When a nanosheet of Cr2IBr5 is calculated with r²SCAN (remark: doubtful: it includes the strain energy of another functional's geometry), the energy of mixing from CrI3 and CrBr3 as such sheets is 4.690 meV/atom.
When a sheet of Cr2I5Br is calculated with SevenNet-l3i5 (machine-learned potential) (remark: doubtful: the cell and its end members may not have kept one structure), the energy of mixing from CrI3 and CrBr3 as such sheets is 6.351 meV/atom.